Simulation summary

At the hybrid DFT (HSE06) level, La on Zr's site next to N on O's site in HfZrO4 (Pc) (polar orthorhombic phase, Hf and Zr in alternate (001) planes, charge +1, spin 1/2, on the O site with 2 Hf and 2 Zr at a mean 2.19 Å, about C1 symmetry, nucleus: O with 1 N at 1.35 Å, 1 Zr at 2.25 Å and 2 Hf at 2.33 to 2.45 Å, 1.35 Å from the atom with the most spin) shows an isotropic ¹⁷O hyperfine coupling a of -25.0 MHz, an axial ¹⁷O hyperfine coupling b (A∥ = a + 2b) of -39.6 MHz, a quadrupole coupling eQVzz/h of ¹⁷O of -11.2 MHz, a field-gradient asymmetry η of 0.22, a net spin on the atom (in its Voronoi cell) of 0.221 electrons and a net s spin on the atom (in its PAW sphere) of 0.004 electrons.